Calculated properties

| formula | system | functional | remark | log10 of the probability of reaction per impinging gas molecule at 300 °C, provided the layer does not block it |
|---|---|---|---|---|
| the reaction N2H4* → 2 NH2* on Ru(0001) precovered with 2.0 tmm per nm² | 1.02 nm² cell, tmm: trimethylenemethane | harmonic transition-state theory on rev-vdW-DF2 | this method missed its lab check on clean surfaces' barriers; any barrier to entering the layer is left out | 0.0 |
| loss of one H atom from adsorbed SiH(CH3)3 to the Mo(110) surface, leaving Si(CH3)3* and H*, at a (CH3)3CN precoverage of 2.9 per nm² | slab cell with a surface area of 1.75 nm² | harmonic transition-state theory on optB88-vdW//rev-vdW-DF2 | the same calculation in rev-vdW-DF2 missed its lab check on clean surfaces' barriers; any barrier to entering the layer is left out; the saddle is mainly another motion than the bond's breaking; may be too fast, as any rise to the separated fragments isn't counted | -6.3 |